First-principles data

BEEF-vdW predicts that the tetragonal AlLa₃Zn₂ (110) surface (P4/mmm) (10.4 Å slab) (remark: doubtful: it includes the strain energy of another functional's geometry) has a surface energy of 0.8 J/m².
SevenNet-l3i5 (machine-learned potential) predicts that the hexagonal LaLuO₃ (112̄0) surface (P6₃/mmc) (5.7 Å slab) has a surface energy of 1.0 J/m².